Computed values

Calculations on YCu4As2 (space group P42/mnm) with PET-OMAD-S (machine-learned potential) yield a lowest optical phonon frequency at Γ (imaginary shown as negative) of 79.38 cm⁻¹.
Calculations on Al5Ga2GeSb8 (space group C2, No. 5) (far pair) with r2SCAN (remark: doubtful) yield an E_int of the pair (< 0 for attraction) of -0.053 eV.
Calculations on corundum-type vanadium sesquioxide (space group R-3c, No. 167) with PBEsol+DMFT yield a maximum long-time d-shell magnetic moment in the paramagnetic phase of 1.625 μ_B and a max. d-shell μ_inst of 2.059 μ_B.
With r2SCAN, we obtain for a hafnium-on-titanium substitution (14-fold site) in AlRu5Ti4 (space group P4/mmm, No. 123) (12.5% Hf) a mean density of states in a window of roughly ±0.4 eV centred on E_F of 0.277 states/eV per atom.
With TASK, we obtain for a 2D form of PbB2O3F2 (space group P31m, No. 157) (1 layer) (remark: doubtful) an ionization potential of 11.49 eV.
With PBEsol, we obtain for the (010) surface plane of HgCd3MgTe5 (space group Cm, No. 8) (6.9 Å film) a surface energy of 0.29 J m-2.
With PBEsol, we obtain for a neutral native oxygen interstitial in MnLaSbO6 (space group P312, No. 149) (27-atom cell) a maximum displacement of a host atom from its unrelaxed position of 0.307 angstrom.
Calculations on a sulfur-on-phosphorus substitution (next to 1 Al and 3 Ga) in AlGa2BP4 (space group P3m1, No. 156) (1 in 16) with PBEsol yield a substitution energy of 0.16 eV.
Calculations on Sn2Pb2S3Te (space group P-1, No. 2) with HSE06 yield a calculated minimum direct band gap of 0.351 eV.
Calculations on a tin-on-scandium substitution in AlB2-type scandium diboride (space group P6/mmm, No. 191) (1 in 8) with LDA (remark: doubtful: it includes the strain energy of another functional's geometry) yield a substitution energy of 4.46 eV.
With r2SCAN+D3(BJ)-ATM, we obtain for GaIn2Zr (space group P4/mmm, No. 123) a mean density of states in a window of roughly ±0.4 eV centred on E_F of 0.402 states/eV per atom.
Calculations on Se substituting for I in Ac3O4I (space group P4/mmm) (1 in 4) with r2SCAN+D3(BJ)-ATM yield a cell spin magnetic moment of 1 μ_B and a maximum site-projected spin moment of 0.397 μ_B.
Calculations on BiRh2PS2 (space group P21, No. 4) with SCAN+rVV10 yield an electron effective mass m* of 0.39 mₑ.
Calculations on the (10-10) surface plane of magnesium nitride (space group P63/mmc, No. 194) (6.0 Å film) with HSE06 yield an ionization potential of 3.92 eV.
With PBEsol, we obtain for a copper-on-platinum substitution in NiPtRhW (space group I-4m2, No. 119) (1 in 8) a mean density of states in a window of roughly ±0.4 eV centred on E_F of 0.715 states/eV per atom.
Calculations on the (100) surface plane of Cu2RuTa (space group I4/mmm, No. 139) (9.1 Å film) with PET-MAD-S 1.6 (machine-learned potential) yield a surface energy of 2.59 J m-2.